B2 YMg (space group Pm-3m) / DFT (r2SCAN) / electron-phonon coupling strength 0.38 / percentage of the electron-phonon coupling constant λ from the three lowest branches 62 % / superconducting Tc 0.17 K / Tc (anisotropic) 0.24 K / McMillan Tc 0.21 K / critical temperature Tc estimated with the Allen–Dynes equation 0.21 K
intermetallic ScPdGa (space group Pnma) / DFT (r2SCAN) / electron-phonon coupling strength 0.63 / percentage of the electron-phonon coupling constant λ from the three lowest branches 47 % / superconducting Tc 1.5 K / Tc (anisotropic) 1.6 K / McMillan Tc 1.8 K / critical temperature Tc estimated with the Allen–Dynes equation 1.9 K
L10 PtZn (space group P4/mmm) / PBEsol + SOC / electron-phonon coupling strength 0.15 / percentage of the electron-phonon coupling constant λ from the three lowest branches 78 % / superconducting Tc 0.00 K / Tc (anisotropic) 0.00 K / phonon-enhanced Sommerfeld coefficient 1.2 mJ/(K² mol of formula units) / DOS at EF summed over both spin channels 0.22 per eV per atom
hafnium vanadium silicide HfVSi (space group P4/nmm) / PBEsol + SOC / electron-phonon coupling strength 0.22 / percentage of the electron-phonon coupling constant λ from the three lowest branches 22 % / superconducting Tc 0.00 K / Tc (anisotropic) 0.00 K / phonon-enhanced Sommerfeld coefficient 3.6 mJ/(K² mol of formula units) / DOS at EF summed over both spin channels 0.42 per eV per atom
intermetallic Ta2MoRh (space group Fm-3m) / PBEsol + SOC / electron-phonon coupling strength 0.80 / percentage of the electron-phonon coupling constant λ from the three lowest branches 47 % / superconducting Tc 6.2 K / Tc (anisotropic) 7.0 K / McMillan Tc 6.4 K / critical temperature Tc estimated with the Allen–Dynes equation 6.7 K
ZrCuSi2 (space group P4/nmm) / DFT (r2SCAN) / electron-phonon coupling strength 0.38 / percentage of the electron-phonon coupling constant λ from the three lowest branches 12 % / superconducting Tc 0.30 K / Tc (anisotropic) 0.34 K / McMillan Tc 0.35 K / critical temperature Tc estimated with the Allen–Dynes equation 0.35 K
lanthanum tin oxide La6Sn3O2 (space group I4/mmm) / DFT (r2SCAN) / electron-phonon coupling strength 0.39 / percentage of the electron-phonon coupling constant λ from the three lowest branches 11 % / superconducting Tc 0.19 K / Tc (anisotropic) 0.27 K / McMillan Tc 0.22 K / critical temperature Tc estimated with the Allen–Dynes equation 0.22 K
strontium cobalt silicide SrCoSi (space group P4/nmm) / DFT (r2SCAN) / electron-phonon coupling strength 0.17 / percentage of the electron-phonon coupling constant λ from the three lowest branches 22 % / superconducting Tc 0.00 K / Tc (anisotropic) 0.00 K / phonon-enhanced Sommerfeld coefficient 3.8 mJ/(K² mol of formula units) / DOS at EF summed over both spin channels 0.46 per eV per atom
Hf2S (space group P63/mmc) / DFT (r2SCAN) / electron-phonon coupling strength 0.30 / percentage of the electron-phonon coupling constant λ from the three lowest branches 32 % / superconducting Tc 0.00 K / Tc (anisotropic) 0.00 K / phonon-enhanced Sommerfeld coefficient 3.6 mJ/(K² mol of formula units) / DOS at EF summed over both spin channels 0.39 per eV per atom
intermetallic WMo (space group Cmmm) / PBEsol + SOC / electron-phonon coupling strength 0.34 / percentage of the electron-phonon coupling constant λ from the three lowest branches 50 % / superconducting Tc 0.00 K / Tc (anisotropic) 0.15 K / phonon-enhanced Sommerfeld coefficient 3.1 mJ/(K² mol of formula units) / DOS at EF summed over both spin channels 0.49 per eV per atom
intermetallic Cu3Sn (space group P6_3/mmc) / DFT (r2SCAN) / electron-phonon coupling strength 0.31 / percentage of the electron-phonon coupling constant λ from the three lowest branches 36 % / superconducting Tc 0.00 K / Tc (anisotropic) 0.00 K / phonon-enhanced Sommerfeld coefficient 3.1 mJ/(K² mol of formula units) / DOS at EF summed over both spin channels 0.25 per eV per atom [measured: Cu3Sn (phase not stated): superconducting temperature 1.31 K]
AlB2-type BaGa2 / DFT (r2SCAN) / electron-phonon coupling strength 0.50 / percentage of the electron-phonon coupling constant λ from the three lowest branches 53 % / superconducting Tc 0.79 K / Tc (anisotropic) 1.0 K / McMillan Tc 0.91 K / critical temperature Tc estimated with the Allen–Dynes equation 0.93 K
zirconium aluminum carbide Zr3Al4C6 (space group R-3m) / DFT (r2SCAN) / electron-phonon coupling strength 0.22 / percentage of the electron-phonon coupling constant λ from the three lowest branches 11 % / superconducting Tc 0.00 K / Tc (anisotropic) 0.00 K / phonon-enhanced Sommerfeld coefficient 5.6 mJ/(K² mol of formula units) / DOS at EF summed over both spin channels 0.15 per eV per atom
Fe5Rh3 (space group Im-3m) / DFT (PBEsol) / electron-phonon mass enhancement parameter λ of minority-spin carriers 0.43 / transport EPC parameter in the minority spin channel 0.45
Sc4Sb3Se (space group Cmmm) / DFT (r2SCAN) / electron-phonon coupling strength 0.19 / percentage of the electron-phonon coupling constant λ from the three lowest branches 9 % / superconducting Tc 0.00 K / Tc (anisotropic) 0.00 K / phonon-enhanced Sommerfeld coefficient 6.5 mJ/(K² mol of formula units) / DOS at EF summed over both spin channels 0.29 per eV per atom
TaSiAs (space group P4/nmm) / PBEsol + SOC / electron-phonon coupling strength 0.23 / percentage of the electron-phonon coupling constant λ from the three lowest branches 26 % / superconducting Tc 0.00 K / Tc (anisotropic) 0.00 K / phonon-enhanced Sommerfeld coefficient 2.1 mJ/(K² mol of formula units) / DOS at EF summed over both spin channels 0.24 per eV per atom